optB88-vdW//rev-vdW-DF2 predicts that the reaction CHCHO* → CHCO* + H* on Cu(111) (remark: not checked against measurements) has a Δ_rE for separately adsorbed species of 0.25 eV.
r²SCAN gives a Zn atom (with a share of the trapped electrons; neighbours O at 2.02, 2.02 and 2.03 Å; nearest metal In at 2.50 Å; 5.41 Å from the defect) at an O vacancy holding one H (charge -1; as H on metal; the missing O was bonded to 1 In and 3 Zn; nearest metals Zn at 1.7 Å, Zn at 1.9 Å, Zn at 2.6 Å, In at 3.1 Å and Ga at 3.3 Å) in amorphous InGaZnO4 (remark: such values missed their lab check; a learned potential made the glass; metals trap two of the electrons, and in HSE06 such forms are almost never as stable as charge +1) a ⁶⁷Zn C_Q of 20.4 MHz and an electric-field-gradient (EFG) asymmetry η of 0.44.